DFT results

Crystal; Space group; System; Functional; Remark; Result
LaSc5Al4; No. 123; -; hybrid DFT (HSE06); doubtful: it includes the strain energy of another functional's geometry; formation energy from the elements -0.39 eV per atom
TiPtCuIn; No. 216; -; DFT (PBEsol); -; volume per atom 15.6 Å³ per atom
TaNb2As5; No. 36; -; TASK; -; electronic DOS in a window of about ±0.4 eV centered on the Fermi energy 0.432 states/eV per atom
Cu2ZnSnSe2S2; No. 113; SL with (m, n) = (2, 2); DFT (PBEsol); -; calculated energy gap 0.00 eV
Rb2CsIrCl6; No. 87; -; hybrid DFT (HSE06); -; calculated energy gap 3.74 eV
ordered Ga0.2Al0.8P; No. 119; -; MACE-MPA-0 (machine-learned potential); -; formation energy from the elements -0.59 eV per atom
nickel dioxide; No. 186; -; r2SCAN+D3(BJ); -; minimum optical phonon frequency ω_min at the Γ point (imaginary modes negative) 35.62 cm-1
MoPt; No. 51; biaxially strained by -1.6% in the (010) plane; MEAM (force field); -; volume per atom 14.4 Å³ per atom